{"compound": "TiAlTa2C4", "space_group": "P2/m, #10", "system": "neutral Ti on the Al site, 32-atom supercell, referenced to the pure elements", "method": "r2SCAN meta-GGA", "remark": "doubtful", "formation energy [eV]": -2.76}
{"compound": "V12Pt3As", "space_group": "Pmmm, #47", "system": "neutral Pt on the vanadium site (site 2 of 5), 32-atom supercell, referenced to the pure elements", "method": "r2SCAN meta-GGA", "formation energy [eV]": -0.11}
{"compound": "Ru2CoCu2Al5", "space_group": "P4mm, #99", "system": "neutral Co on the Cu site (next to 8 Al, 5 Cu and 1 Ru), 40-atom supercell, referenced to the pure elements", "method": "r2SCAN meta-GGA", "formation energy [eV]": -0.22}
{"compound": "SrNiCu2", "space_group": "R3m, #160", "system": "neutral missing Cu atom (site 2 of 2), 32-atom supercell, referenced to the pure elements", "method": "r2SCAN meta-GGA", "formation energy [eV]": 0.94}
{"compound": "RuPt4Cu2Al", "space_group": "P4/mmm, #123", "system": "neutral Al on the Ru site, 32-atom supercell, referenced to the pure elements", "method": "GGA-PBEsol", "formation energy [eV]": -3.25}
{"compound": "Ba3SbO6", "space_group": "R-3, #148", "system": "neutral missing O atom, 30-atom supercell, referenced to the pure elements", "method": "DFT-LDA", "remark": "doubtful: it includes the strain energy of another functional's geometry", "formation energy [eV]": -0.21}
{"compound": "MgScPd4Sn2", "space_group": "R-3m, #166", "system": "neutral missing Mg atom, 32-atom supercell, referenced to the pure elements", "method": "GAM", "remark": "doubtful: it includes the strain energy of another functional's geometry", "formation energy [eV]": 1.95}
{"compound": "Na2ScCrO4", "space_group": "P2/m, #10", "system": "neutral missing O atom (6-fold site), 32-atom supercell, referenced to the pure elements", "method": "r2SCAN meta-GGA", "formation energy [eV]": 6.42}
{"compound": "Sn3BiTe4", "space_group": "R-3m", "system": "neutral Sn interstitial, 32-atom cell, from the pure elements", "method": "GGA-PBEsol", "formation energy [eV]": 1.94}
{"compound": "Cd2HgSe2Te", "space_group": "Cm", "system": "neutral Te-on-Se antisite (next to 3 Cd and 1 Hg), 36-atom cell, from the pure elements", "method": "HSE06 hybrid DFT", "formation energy [eV]": 0.31}
{"compound": "HfCo2P2", "space_group": "P-3m1", "system": "neutral N interstitial, 30-atom cell, from the pure elements", "method": "r2SCAN+rVV10", "formation energy [eV]": 1.14}
{"compound": "PdCuP2O7", "space_group": "C2, #5", "system": "neutral missing O atom (site 4 of 4), 33-atom supercell, referenced to the pure elements", "method": "GGA-PBEsol", "remark": "not the ground state; doubtful", "formation energy [eV]": 3.07}
{"compound": "In7P3As4", "space_group": "Imm2, #44", "system": "neutral H in an interstitial position, 28-atom supercell, referenced to the pure elements", "method": "GGA-PBEsol", "remark": "doubtful", "formation energy [eV]": 1.32}
{"compound": "V3GaN", "space_group": "Cmcm, #63", "system": "neutral missing Ga atom, 30-atom supercell, referenced to the pure elements", "method": "r2SCAN meta-GGA", "formation energy [eV]": 2.69}
{"compound": "AgZnIn", "space_group": "P3m1, #156", "system": "neutral missing Ag atom, 27-atom supercell, referenced to the pure elements", "method": "SevenNet-l3i5 (machine-learned potential)", "formation energy [eV]": 0.36}
{"compound": "ordered Mg0.25Cd0.75S0.25Te0.75", "space_group": "R3m, #160", "system": "neutral missing Mg atom, 32-atom supercell, referenced to the pure elements", "method": "MACE-MPA-0 (machine-learned potential)", "formation energy [eV]": 2.47}
{"compound": "ScPtGe", "space_group": "Pnma, #62", "system": "neutral native Sc interstitial, 24-atom supercell, referenced to the pure elements", "method": "HSE06 hybrid DFT", "remark": "doubtful: it includes the strain energy of another functional's geometry", "formation energy [eV]": 2.37}
{"compound": "TiCoAl", "space_group": "I4mm", "system": "neutral Ti vacancy, 27-atom cell, from the pure elements", "method": "r2SCAN+rVV10", "formation energy [eV]": 2.39}
{"compound": "Ag2Ga2Se3Po", "space_group": "C2", "system": "neutral Po vacancy, 32-atom cell, from the pure elements", "method": "r2SCAN meta-GGA", "formation energy [eV]": 1.49}
{"compound": "SnPt3S8", "system": "neutral missing S atom (site 2 of 4) in a sheet, 36-atom supercell, referenced to the pure elements", "method": "r2SCAN meta-GGA", "formation energy [eV]": 2.14}
{"compound": "LaIr2Ga2", "space_group": "I4/mmm, #139", "system": "neutral La on the Ga site, 25-atom supercell, referenced to the pure elements", "method": "r2SCAN+SOC", "remark": "doubtful: it includes the strain energy of another functional's geometry", "formation energy [eV]": 2.29}
{"compound": "PbSnS2", "space_group": "P-1, #2", "system": "neutral missing Pb atom, 32-atom supercell, referenced to the pure elements", "method": "SevenNet-0 (machine-learned potential)", "formation energy [eV]": 0.54}
{"compound": "Pd8Zn2Se", "space_group": "P4/mmm, #123", "system": "neutral Pd on the Se site, 44-atom supercell, referenced to the pure elements", "method": "HSE06 hybrid DFT", "remark": "doubtful: it includes the strain energy of another functional's geometry", "formation energy [eV]": 3.26}
{"compound": "Ta2WV3C6", "space_group": "C2/m, #12", "system": "neutral Ta on the vanadium site (site 2 of 2), 24-atom supercell, referenced to the pure elements", "method": "r2SCAN meta-GGA", "formation energy [eV]": -0.24}